Simulation summary

RPA, on RPBE's structures run on fcc Au (111), sites: 1 finished: RPA adsorption energy of COOH = 0.21 eV, RPA adsorption energy of HCOO = 0.20 eV, RPA adsorption energy difference (COOH minus HCOO) = 0.01 eV